* V2W, thin (10-10)-oriented layer, about 11 Å thick ({211} on the underlying cubic axes), with Nb for the outermost V: r²SCAN density of states within about 0.2 eV of the Fermi level 1.073 states/eV per atom
* MgHf2Ni2, thin (100)-oriented layer, about 7 Å thick (on the ordered crystal's own axes), with Sc for the outermost Hf: r²SCAN density of states within about 0.2 eV of the Fermi level 0.704 states/eV per atom
* orthorhombic AgAl3 [Pmmn, #59], (010) facet, 6.0 Å film: PBEsol surface energy 1.16 J/m²
* alpha-TiCu4, magnesium on the titanium site, 1 in 6: r²SCAN density of states within about 0.4 eV of the Fermi level 0.330 states/eV per atom
* Pt3Cu2Al10 [I4/mmm]: PBEsol density of states within about 0.4 eV of the Fermi level 0.359 states/eV per atom
* orthorhombic ZrW2MoS8 [Pmm2, #25]: GFN1-xTB (tight binding) (remark: doubtful: it relaxed to a cell whose proportions differ from the given one's by over 8%) calculated band gap 0.16 eV
* tetragonal Zr2MnPt9 [P4/mmm, #123]: PBEsol+DMFT largest lasting moment of a d shell in the paramagnet 4.221 μB, largest instantaneous moment of a d shell 4.292 μB
* Fe3B2 [P4/mbm]: PET-OMat-S (machine-learned potential) bulk modulus 220 GPa
* orthorhombic MoAl2 [Cmcm, #63]: r²SCAN lattice constant a 3.686 Å, lattice constant b 13.29 Å, lattice constant c 3.678 Å, density 5.525 g/cm³, mean distance to the nearest neighbour 2.619 Å, shortest distance between two atoms 2.604 Å
* monoclinic Pt2AgB [P2_1/m, #11], zinc on the silver site, 1 in 8: PET-OMAD-S (machine-learned potential) substitution energy -0.56 eV
* NbCo4Ni [F-43m], neutral Nb-on-Ni antisite, 24-atom cell: vdW-DF-C09 (remark: doubtful) net spin moment of the cell 11.45 μB
* orthorhombic Ca2SnO4 [Imma, #74]: DD-PBE0 calculated widest gap near the Fermi level 4.888 eV, calculated gap between filled and empty levels 4.888 eV; vs experiment: Ca2SnO4 (Pbam): band gap 5.05 eV
* hexagonal WAl5 [P6_322, #182], zinc on the tungsten site, 1 in 8: r2SCAN+SOC density of states within about 0.4 eV of the Fermi level 0.249 states/eV per atom
* BiAlO3, (001) film, about 10 Å thick (on the ordered crystal's own axes), with Ga for the outermost Bi: r²SCAN electron affinity 3.31 eV
* Ga3AlAs4 [P3m1]: r²SCAN lattice constant a 3.997 Å, lattice constant c 26.34 Å
* NaCl-type CdSe, tellurium on the selenium site, 1 in 27: LDA (remark: doubtful: it includes the strain energy of another functional's geometry) substitution energy 0.52 eV